Calculations on the reaction O-H* + Ru(cymene)(chd) → O-Ru(chd)(cymene·H)* (Ru(cymene)(chd) = (1,3-cyclohexadiene)(p-cymene)ruthenium) at a full inhibitor layer of bis(dimethylamino)dimethylsilane (bound by SiMe2(NMe2)2 + H* → SiC4H12N* + C2H7N; 0.7 per nm²) on SiOCH, modeled as methylated amorphous SiO2 with 2.8 Si-CH3 and 1.4 OH per nm² (1.45 nm² cell, gas at 10 Pa) with transition-state theory on ωB97M-V//r2SCAN+rVV10 (remark: not checked against measurements; an unconfirmed saddle; one patch of a glass that a learned potential made; the product can fall back, so it assumes a further step that takes 1 s; the slab may have a lower form; with estimated vibrations) yield a log10 of the net rate per site in s⁻¹, ignoring competing reactions (150 °C) of -19.7, a log10 of the net rate per site in s⁻¹, ignoring competing reactions (250 °C) of -19.0 and a log10 of the net rate per site in s⁻¹, ignoring competing reactions (350 °C) of -18.6.
Calculations on the reaction Ru(dmbd)(CO)3 → RuC9H10O3(NH2)* (in which the surface's Si-N bond parts, with what it took from the surface in brackets; Ru(dmbd)(CO)3 = tricarbonyl(2,3-dimethylbutadiene)ruthenium) at a full inhibitor layer of acetylacetone (enol) (bound by Hacac + NH2* → C5H7O2* + NH3; 3.4 per nm²), less one molecule per cell, on a-Si3N4 surface bearing 4.3 NH2 groups and 4.3 NH groups per nm² (1.16 nm² cell, gas at 10 Pa) with transition-state theory on optB88-vdW//r2SCAN+rVV10 (remark: not checked against measurements; its edge-sharing tetrahedra may be unusually reactive; one patch of a glass that a learned potential made; the product can fall back, so it assumes a further step that takes 1 s; the slab has a lower form; with estimated vibrations) yield a log10 of the net rate per site in s⁻¹, ignoring competing reactions (150 °C) of -20.8, a log10 of the net rate per site in s⁻¹, ignoring competing reactions (250 °C) of -20.0 and a log10 of the net rate per site in s⁻¹, ignoring competing reactions (350 °C) of -19.4.